At the r2SCAN meta-GGA level, BaLa₂O₅Zn (#140) shows a density of 6.74 g/cm³, an energy above competing phases of -18 meV/atom and a cohesive energy of 5.90 eV/atom. At the r2SCAN meta-GGA level, CaPdSi (#14) shows a density of 4.93 g/cm³, an energy above competing phases of 7 meV/atom, a cohesive energy of 4.44 eV/atom and a states at Fermi level of 0.37 per eV per atom.